Calculated properties

Hf on Ge(111) by DFT-r2SCAN -> interface energy E_int -0.968 J/m^2
Ge(111) covered by Ir by DFT-r2SCAN -> interface energy E_int 0.648 J/m^2
AlP(001) covered by Gd by DFT-r2SCAN -> interface energy E_int -2.13 J/m^2
BeTe(110) covered by Tm by DFT-r2SCAN -> interface energy E_int -2.35 J/m^2
Si(100) covered by Tl by DFT-r2SCAN -> interface energy E_int 0.921 J/m^2
AlGaAs2(001) covered by Gd3Si5 by DFT-r2SCAN -> interface energy E_int -0.139 J/m^2
SiGe(110) covered by W by DFT-r2SCAN -> interface energy E_int 1.55 J/m^2
GaP(110) covered by Y3Si5 by DFT-r2SCAN -> interface energy E_int 0.517 J/m^2
In2AsP(001) covered by Sc3Si5 by DFT-r2SCAN -> interface energy E_int 0.0428 J/m^2
SiGe(100) covered by Sc5Si3 by DFT-r2SCAN -> interface energy E_int 0.595 J/m^2
Rh on ZnSe(110) by DFT-r2SCAN -> interface energy E_int 1.27 J/m^2
InGaP2(110) covered by La by DFT-r2SCAN -> interface energy E_int -3.36 J/m^2
Ge(110) covered by Ti5Si3 by DFT-r2SCAN -> interface energy E_int 1.14 J/m^2
SiGe(100) covered by SrSi by DFT-r2SCAN -> interface energy E_int 0.173 J/m^2
Ge(111) covered by Mo3Ge by DFT-r2SCAN -> interface energy E_int 1.39 J/m^2
SiGe(110) covered by BaGe by DFT-r2SCAN -> interface energy E_int 0.498 J/m^2